| formula | symmetry | system | functional | result |
|---|---|---|---|---|
| CrSeBr | Pmmn | - | DFT-LDA | lowest zone-center optical phonon frequency (negative if imaginary) 67.47 cm⁻¹ |
| CaYPd$_{4}$Al$_{2}$ | P$\bar{6}$m2 | (11$\bar{2}$0)-oriented surface, 8.6 Å film | r2SCAN+D3(BJ) | near-Fermi-level density of states (DOS, window half-width ≈ 0.2 eV) 0.492 states/eV per atom |